Calculated properties

Task: estimate the r2SCAN with HSE06 band edges result for Gd substituting for Ga (Gd_Ga) in tetragonal Ga₂SiS (space group I4̄2d, tetragonal).
Answer: number of unpaired non-4f electrons (q = +1) 1

Q: What does r2SCAN with HSE06 band edges give for a vacancy on the Dy sublattice (V_Dy) in monoclinic strontium dysprosium niobium oxide (Sr₂DyNbO₆) (space group P2₁/c, monoclinic)?
A: The number of unpaired non-4f electrons (q = 0) is 1 and the number of unpaired non-4f electrons (q = -1) is 0.00.

Task: estimate the r2SCAN with HSE06 band edges result for Gd substituting for Sr (Gd_Sr) in rhombohedral Sr₆ScAl(BO₃)₆ (space group R3̄, rhombohedral).
Answer: number of unpaired non-4f electrons (q = +1) 0.00, number of unpaired non-4f electrons (q = 0) 1 and number of unpaired non-4f electrons (q = -1) 0.00